{"formula": "Zr2Ir3Ni3", "sg": "Pmmm", "case": "point defect Cu_{Ni} (next to 6 Ir, 2 Ni and 4 Zr), sublattice concentration 1/12", "xc": "HSE06", "DOS within ~0.4 eV of EF [states/eV per atom]": 0.524}
{"formula": "YCoNi3Sn6", "sg": "Cm", "xc": "PBEsol", "DOS within ~0.4 eV of EF [states/eV per atom]": 0.579, "mixing enthalpy with respect to I-42m YCo4Sn6 and I-42m YNi4Sn6 [meV per atom]": 3.564}